Computed values

Calculations on alpha-PdSn2 with BLYP yield a cell length a of 6.747 Å and a lattice constant c of 25.656 Å. In experiments on it, a = 6.49, c = 24.39 Å (low-temperature, tI48).